Simulation summary

Crystal  Space group  Theory  Bulk modulus B [GPa]
MgZn6Se5Te2  R3m, #160  MACE-MPA-0 (machine-learned potential)  48
HgAu5Cu2  I4/mmm  MACE-MPA-0 (machine-learned potential)  119
CuInGeTe3Se  P1, #1  PET-OMAD-S (machine-learned potential)  33
eta-Ti3N2  -  GGA-PBEsol  215
Sn2SiN4  P21/m, #11  PET-MAD-S 1.6 (machine-learned potential)  158
Cs2SICl3Br2  Fmm2, #42  PET-MAD-S 1.6 (machine-learned potential)  10
Hf3TaP  Pm-3m, #221  GGA-PBEsol  137
Cs2RbIrO6  Fm-3m, #225  MACE-MPA-0+D3(BJ) (machine-learned potential)  31